{"compound": "the reaction HfHCl2* → HfCl2* + H* on Hf/N-terminated HfN(100)", "method": "rev-vdW-DF2", "length of the breaking Hf-H bond in the transition state [Å]": 3.31, "ν‡ (magnitude of the imaginary frequency, fixed slab) [1/cm]": 335, "q_ads(TS), net Bader charge [e]": -0.83, "zero-point energy correction to the forward activation energy [eV]": -0.06}